Simulation summary

monoclinic Ag₂Ga₂Te₃Se in C2, #5, vacant Se site; r²SCAN+rVV10 with HSE06 band edges; (0/+2) defect level above the top of the valence band: 0.11 eV; (0/+2) defect level below the bottom of the conduction band: 1.15 eV; (-1/0) defect level above the top of the valence band: 0.47 eV; (-1/0) defect level below the bottom of the conduction band: 0.79 eV; (-2/-1) defect level above the top of the valence band: 1.09 eV; (-2/-1) defect level below the bottom of the conduction band: 0.16 eV
β-silicon nitride, Ta interstitial; r²SCAN with HSE06 band edges; (0/+1) defect level above the top of the valence band: 3.69 eV; (0/+1) defect level below the bottom of the conduction band: 2.08 eV; (-1/0) defect level above the top of the valence band: 5.19 eV; (-1/0) defect level below the bottom of the conduction band: 0.58 eV